| crystal | symmetry | case | theory | volume [Å³/atom] |
|---|---|---|---|---|
| ordered Ta₀.₅Nb₀.₅O₂ | P2₁/c | +2.4% (100) biaxial strain | SevenNet-l3i5 (machine-learned potential) | 12.4 |